Simulation summary

Compound	System	Method	Remark	X-ray absorption cross-section σ at O K-edge peak 1 of 2 [Mb]	O K-edge XAS peak cross-section (peak 2 of 2) [Mb]
low-density a-InGaZnO$_{4}$ (ρ = 5.24 g/cm³)	O atom (of a hydroxyl; neighbours Zn at 2.03 Å (which has 4 O), Zn at 2.11 Å (4 O), Zn at 2.12 Å (4 O); H at 0.971 Å; 0.97 Å from the defect) at interstitial H (charge +1; as a hydroxyl; nearest metals Zn at 2.5 Å, Zn at 2.6 Å, Zn at 2.6 Å, In at 2.7 Å and In at 3.2 Å), convolved with a 1 eV broadening function, energies calibrated on the observed peak of ZnO	r²SCAN with half a core hole	not checked against measurements; a learned potential made the glass; includes a lasting rearrangement of the glass	1.30	1.06